Relaxed structures from a DFT study of Ag at the Σ3 (112)[1-10] symmetric tilt grain boundary in fcc Rh

They can include metastable forms and reference structures, such as a clean host or a free molecule. Learned potentials proposed many of the starting structures, and made any amorphous part.

A slab (1 Ag and 128 Rh atoms), relaxed in r2SCAN with the first 24 atoms held:
129
Lattice="5.3749 6.5829 0 -5.3749 6.5829 0 0 0 36.99" pbc="T T F"
Rh -4.706 7.118 16.522
Rh -2.018 7.118 16.522
Rh 0.669 7.118 16.522
Rh 3.356 7.118 16.522
Rh -0.675 2.756 17.149
Rh 2.013 2.756 17.149
Rh -0.675 9.339 17.149
Rh 2.013 9.339 17.149
Rh -2.019 4.884 17.958
Rh 0.669 4.884 17.958
Rh 3.357 4.884 17.958
Rh 0.669 11.467 17.958
Rh 0.669 1.593 19.028
Rh -2.018 8.175 19.028
Rh 0.669 8.175 19.028
Rh 3.356 8.175 19.028
Rh -3.362 6.047 19.837
Rh -0.675 6.047 19.837
Rh 2.013 6.048 19.837
Rh 4.7 6.047 19.837
Rh -2.019 3.826 20.464
Rh 0.669 3.826 20.464
Rh -2.018 10.409 20.464
Rh 0.669 10.409 20.464
Rh -3.362 5.004 6.496
Rh -0.675 5.004 6.496
Rh 2.013 5.004 6.496
Rh -0.675 11.587 6.496
Rh -4.708 7.146 7.215
Rh -2.02 7.146 7.214
Rh 0.667 7.146 7.214
Rh 3.355 7.146 7.214
Rh -0.675 2.737 7.859
Rh 2.012 2.737 7.859
Rh -0.676 9.319 7.859
Rh 2.012 9.32 7.859
Rh -2.019 4.941 8.713
Rh 0.669 4.941 8.713
Rh 3.356 4.941 8.713
Rh 0.669 11.524 8.713
Rh -3.363 7.164 9.508
Rh -0.676 7.164 9.508
Rh 2.012 7.164 9.508
Rh 4.699 7.164 9.508
Rh -2.018 2.762 10.219
Rh 0.669 2.762 10.219
Rh -2.018 9.345 10.219
Rh 0.669 9.345 10.219
Rh -3.362 4.943 11.011
Rh -0.674 4.943 11.011
Rh 2.013 4.943 11.011
Rh -0.674 11.526 11.011
Rh -4.706 7.135 11.807
Rh -2.018 7.135 11.807
Rh 0.669 7.135 11.807
Rh 3.357 7.135 11.807
Rh -0.674 2.758 12.542
Rh 2.013 2.758 12.542
Rh -0.674 9.341 12.542
Rh 2.013 9.341 12.542
Rh -2.018 4.954 13.347
Rh 0.669 4.954 13.348
Rh 3.356 4.954 13.347
Rh 0.669 11.537 13.348
Rh -3.362 7.14 14.148
Rh -0.675 7.141 14.148
Rh 2.013 7.141 14.148
Rh 4.7 7.141 14.148
Rh -2.018 2.742 14.848
Rh 0.669 2.742 14.848
Rh -2.018 9.325 14.848
Rh 0.669 9.325 14.848
Rh -3.362 4.951 15.678
Rh -0.675 4.951 15.678
Rh 2.013 4.951 15.678
Rh -0.675 11.534 15.678
Rh -0.674 1.659 21.307
Rh -3.362 8.242 21.307
Rh -0.675 8.242 21.309
Rh 2.013 8.243 21.309
Rh -4.706 6.033 22.132
Rh -2.017 6.033 22.137
Rh 0.669 6.033 22.138
Rh 3.355 6.033 22.137
Rh -0.675 3.848 22.839
Rh 2.012 3.847 22.839
Rh -0.676 10.431 22.84
Rh 2.013 10.431 22.84
Rh 0.669 1.66 23.642
Rh -2.02 8.243 23.64
Rh 0.669 8.244 23.641
Rh 3.357 8.243 23.64
Rh -3.365 6.047 24.44
Rh -0.677 6.048 24.442
Rh 2.016 6.048 24.442
Rh 4.703 6.047 24.439
Rh -2.021 3.843 25.179
Rh 0.669 3.842 25.181
Rh -2.017 10.426 25.179
Rh 0.669 10.425 25.18
Rh -0.675 1.648 25.971
Rh -3.363 8.231 25.972
Rh -0.674 8.234 25.978
Rh 2.011 8.233 25.978
Rh -4.706 6.046 26.762
Rh -2.017 6.053 26.771
Rh 0.669 6.052 26.76
Rh 3.354 6.053 26.771
Rh -0.676 3.869 27.481
Rh 2.011 3.869 27.481
Rh -0.678 10.452 27.485
Rh 2.012 10.452 27.485
Rh 0.668 1.648 28.272
Rh -2.023 8.233 28.276
Rh 0.668 8.234 28.279
Rh 3.359 8.234 28.275
Rh -3.372 6.029 29.124
Rh -0.701 6.028 29.096
Rh 2.036 6.028 29.096
Rh 4.707 6.029 29.125
Rh -2.02 3.85 29.782
Rh 0.667 3.829 29.791
Rh -2.022 10.432 29.782
Rh 0.667 10.439 29.781
Rh -0.679 1.701 30.498
Rh -3.36 8.284 30.498
Rh -0.679 8.311 30.507
Rh 2.015 8.311 30.506
Ag 0.668 6.056 31.483

A slab (1 Ag and 128 Rh atoms), relaxed in r2SCAN with the first 24 atoms held:
129
Lattice="5.3749 6.5829 0 -5.3749 6.5829 0 0 0 36.99" pbc="T T F"
Rh -4.706 7.118 16.522
Rh -2.018 7.118 16.522
Rh 0.669 7.118 16.522
Rh 3.356 7.118 16.522
Rh -0.675 2.756 17.149
Rh 2.013 2.756 17.149
Rh -0.675 9.339 17.149
Rh 2.013 9.339 17.149
Rh -2.019 4.884 17.958
Rh 0.669 4.884 17.958
Rh 3.357 4.884 17.958
Rh 0.669 11.467 17.958
Rh 0.669 1.593 19.028
Rh -2.018 8.175 19.028
Rh 0.669 8.175 19.028
Rh 3.356 8.175 19.028
Rh -3.362 6.047 19.837
Rh -0.675 6.047 19.837
Rh 2.013 6.048 19.837
Rh 4.7 6.047 19.837
Rh -2.019 3.826 20.464
Rh 0.669 3.826 20.464
Rh -2.018 10.409 20.464
Rh 0.669 10.409 20.464
Rh -3.363 5.002 6.496
Rh -0.675 5.002 6.496
Rh 2.012 5.002 6.496
Rh -0.675 11.585 6.496
Rh -4.708 7.144 7.215
Rh -2.02 7.144 7.215
Rh 0.667 7.144 7.215
Rh 3.355 7.144 7.215
Rh -0.675 2.735 7.86
Rh 2.012 2.735 7.86
Rh -0.676 9.318 7.86
Rh 2.012 9.318 7.86
Rh -2.019 4.939 8.713
Rh 0.669 4.939 8.713
Rh 3.356 4.939 8.713
Rh 0.669 11.522 8.713
Rh -3.363 7.162 9.508
Rh -0.676 7.162 9.508
Rh 2.012 7.162 9.509
Rh 4.699 7.162 9.509
Rh -2.018 2.761 10.22
Rh 0.669 2.761 10.22
Rh -2.018 9.344 10.22
Rh 0.669 9.344 10.22
Rh -3.362 4.942 11.011
Rh -0.674 4.942 11.011
Rh 2.013 4.942 11.011
Rh -0.674 11.524 11.011
Rh -4.706 7.134 11.807
Rh -2.019 7.134 11.807
Rh 0.669 7.134 11.807
Rh 3.356 7.134 11.807
Rh -0.674 2.757 12.542
Rh 2.013 2.757 12.543
Rh -0.674 9.34 12.542
Rh 2.013 9.34 12.542
Rh -2.018 4.953 13.348
Rh 0.669 4.953 13.348
Rh 3.356 4.953 13.348
Rh 0.669 11.536 13.348
Rh -3.362 7.14 14.149
Rh -0.675 7.14 14.149
Rh 2.013 7.14 14.148
Rh 4.7 7.14 14.148
Rh -2.018 2.742 14.849
Rh 0.669 2.742 14.849
Rh -2.018 9.325 14.849
Rh 0.669 9.325 14.848
Rh -3.362 4.95 15.678
Rh -0.675 4.95 15.678
Rh 2.013 4.951 15.679
Rh -0.674 11.534 15.678
Rh -0.674 1.659 21.309
Rh -3.361 8.242 21.307
Rh -0.675 8.242 21.307
Rh 2.013 8.242 21.309
Rh -4.707 6.033 22.137
Rh -2.018 6.032 22.131
Rh 0.671 6.033 22.137
Rh 3.357 6.032 22.138
Rh -0.673 3.848 22.84
Rh 2.014 3.847 22.838
Rh -0.674 10.43 22.839
Rh 2.012 10.431 22.84
Rh 0.67 1.66 23.639
Rh -2.018 8.243 23.642
Rh 0.669 8.243 23.64
Rh 3.357 8.243 23.64
Rh -3.358 6.046 24.439
Rh -0.677 6.046 24.439
Rh 2.011 6.048 24.442
Rh 4.704 6.048 24.442
Rh -2.017 3.841 25.179
Rh 0.668 3.842 25.179
Rh -2.017 10.424 25.18
Rh 0.672 10.425 25.179
Rh -0.674 1.65 25.978
Rh -3.361 8.23 25.971
Rh -0.674 8.23 25.971
Rh 2.015 8.233 25.978
Rh -2.017 6.045 26.762
Rh -4.706 6.052 26.77
Rh 0.672 6.052 26.77
Rh 3.358 6.051 26.759
Rh -0.673 3.868 27.485
Rh 2.014 3.868 27.48
Rh -0.674 10.451 27.48
Rh 2.012 10.451 27.485
Rh 0.674 1.65 28.275
Rh -2.018 8.23 28.271
Rh 0.667 8.232 28.276
Rh 3.356 8.233 28.279
Rh -3.353 6.027 29.124
Rh -0.682 6.027 29.124
Rh 1.987 6.026 29.095
Rh 4.725 6.028 29.095
Rh 0.668 3.847 29.782
Rh -2.019 3.855 29.78
Rh -2.019 10.409 29.789
Rh 0.667 10.432 29.781
Rh -0.671 1.726 30.506
Rh -3.364 8.282 30.498
Rh -0.67 8.283 30.497
Rh 2.011 8.311 30.507
Ag 3.36 6.053 31.479

A slab (1 Ag and 127 Rh atoms), relaxed in r2SCAN with the first 24 atoms held:
128
Lattice="5.3749 6.5829 0 -5.3749 6.5829 0 0 0 36.99" pbc="T T F"
Rh -4.706 7.118 16.522
Rh -2.018 7.118 16.522
Rh 0.669 7.118 16.522
Rh 3.356 7.118 16.522
Rh -0.675 2.756 17.149
Rh 2.013 2.756 17.149
Rh -0.675 9.339 17.149
Rh 2.013 9.339 17.149
Rh -2.019 4.884 17.958
Rh 0.669 4.884 17.958
Rh 3.357 4.884 17.958
Rh 0.669 11.467 17.958
Rh 0.669 1.593 19.028
Rh -2.018 8.175 19.028
Rh 0.669 8.175 19.028
Rh 3.356 8.175 19.028
Rh -3.362 6.047 19.837
Rh -0.675 6.047 19.837
Rh 2.013 6.048 19.837
Rh 4.7 6.047 19.837
Rh -2.019 3.826 20.464
Rh 0.669 3.826 20.464
Rh -2.018 10.409 20.464
Rh 0.669 10.409 20.464
Rh -3.363 5.002 6.494
Rh -0.675 5.002 6.494
Rh 2.012 5.002 6.494
Rh -0.675 11.585 6.494
Rh -4.708 7.144 7.213
Rh -2.021 7.144 7.213
Rh 0.667 7.144 7.213
Rh 3.354 7.144 7.213
Rh -0.676 2.735 7.858
Rh 2.012 2.735 7.858
Rh -0.676 9.318 7.858
Rh 2.012 9.318 7.858
Rh -2.019 4.939 8.711
Rh 0.668 4.939 8.711
Rh 3.356 4.939 8.711
Rh 0.668 11.522 8.711
Rh -3.364 7.162 9.507
Rh -0.676 7.162 9.507
Rh 2.011 7.162 9.507
Rh 4.699 7.162 9.507
Rh -2.019 2.76 10.218
Rh 0.669 2.76 10.218
Rh -2.019 9.343 10.218
Rh 0.669 9.343 10.218
Rh -3.362 4.941 11.01
Rh -0.675 4.942 11.01
Rh 2.013 4.941 11.01
Rh -0.675 11.524 11.01
Rh -4.706 7.134 11.806
Rh -2.019 7.134 11.806
Rh 0.669 7.134 11.806
Rh 3.356 7.134 11.806
Rh -0.674 2.757 12.541
Rh 2.013 2.757 12.541
Rh -0.674 9.34 12.541
Rh 2.013 9.34 12.541
Rh -2.019 4.953 13.347
Rh 0.669 4.953 13.347
Rh 3.356 4.953 13.347
Rh 0.669 11.536 13.347
Rh -3.362 7.14 14.148
Rh -0.675 7.14 14.147
Rh 2.013 7.14 14.147
Rh 4.7 7.14 14.148
Rh -2.019 2.742 14.848
Rh 0.669 2.742 14.848
Rh -2.018 9.325 14.848
Rh 0.669 9.325 14.848
Rh -3.362 4.951 15.678
Rh -0.675 4.951 15.678
Rh 2.013 4.951 15.678
Rh -0.675 11.534 15.678
Rh -0.675 1.656 21.308
Rh -3.362 8.242 21.306
Rh -0.675 8.24 21.308
Rh 2.013 8.242 21.307
Rh -4.708 6.032 22.137
Rh -2.021 6.033 22.143
Rh 0.672 6.034 22.143
Rh 3.358 6.032 22.137
Rh -0.675 3.845 22.837
Rh 2.013 3.846 22.837
Rh -0.675 10.432 22.84
Rh 2.012 10.428 22.837
Rh 0.668 1.658 23.639
Rh -2.018 8.246 23.639
Rh 0.668 8.246 23.638
Rh 3.356 8.241 23.639
Rh -3.36 6.048 24.435
Rh 2.01 6.048 24.435
Rh -0.675 6.054 24.447
Rh 4.7 6.048 24.451
Rh -2.018 3.841 25.175
Rh 0.668 3.841 25.176
Rh -2.018 10.428 25.179
Rh 0.668 10.428 25.179
Rh -0.675 1.644 25.987
Rh -3.366 8.232 25.975
Rh -0.675 8.235 25.979
Rh 2.016 8.232 25.975
Rh -4.71 6.05 26.775
Rh 3.36 6.049 26.776
Rh -2.023 6.051 26.754
Rh 0.673 6.05 26.755
Rh -0.677 3.872 27.47
Rh 2.021 3.875 27.479
Rh -0.676 10.456 27.489
Rh 2.001 10.458 27.479
Rh 0.667 1.66 28.276
Rh -2.022 8.221 28.267
Rh 0.671 8.22 28.267
Rh 3.356 8.244 28.276
Rh -3.322 6.017 29.113
Rh -0.676 6.022 29.12
Rh 1.969 6.016 29.114
Ag 4.699 6.039 29.411
Rh -2.029 3.873 29.773
Rh 0.674 3.872 29.773
Rh -2.061 10.349 29.798
Rh 0.708 10.349 29.798
Rh -3.4 8.266 30.491
Rh -0.675 8.262 30.491
Rh 2.048 8.265 30.491
Rh -0.676 1.85 30.556
